IrAl3 in P42/mnm, No. 136 was studied in HSE06, where its computed E_LUMO − E_HOMO equals 0.068 eV.
Cs5AuO2Te in P4/mmm was studied in PBEsol (remark: doubtful), where its CBM effective mass equals 0.56 m_0.